Computed values

Task: estimate the HSE06 on r2SCAN geometries result for a Ga atom (bonded to 5 O; 3.56 Å from the defect) at interstitial H (charge -1; as a hydroxyl; nearest metals Ga at 2.4 Å, Ga at 2.7 Å, Ga at 3.6 Å, Ga at 3.7 Å and Ga at 3.7 Å) in glassy Ga2O3 (remark: such values missed their lab check; a learned potential made the glass; metals trap two of the electrons, and in HSE06 such forms are almost never as stable as charge +1).
Answer: C_Q(⁷¹Ga) -9.9 MHz

Q: What does r2SCAN with semicore states give for a Ga atom (bonded to 4 O at 1.84 to 1.91 Å) in amorphous oxide with a metal composition of In:Ga:Zn = 4:2:3 (pristine structure from quench run 2) (remark: such values missed their lab check; a learned potential made the glass)?
A: The C_Q(⁷¹Ga) is 20.3 MHz.

Task: estimate the r2SCAN with semicore states result for a Ga atom (bonded to 5 O at 1.87 to 2.08 Å) in amorphous In-Ga-Zn oxide (In:Ga:Zn = 3:2:1) (defect-free, quenched sample 1) (remark: such values missed their lab check; a learned potential made the glass; the sign means little, as η is near 1).
Answer: C_Q(⁷¹Ga) 3.3 MHz

Task: estimate the HSE06 on r2SCAN geometries result for a Ga atom (bonded to 5 O; 3.59 Å from the defect) at an O vacancy holding one H (charge +1; as H on metal; the missing O was bonded to 3 In and 1 Zn; nearest metals In at 2.1 Å, In at 2.3 Å, In at 2.4 Å, Zn at 2.4 Å and Zn at 3.0 Å) in glassy InGaZnO4 (remark: such values missed their lab check; a learned potential made the glass).
Answer: C_Q(⁷¹Ga) -20.2 MHz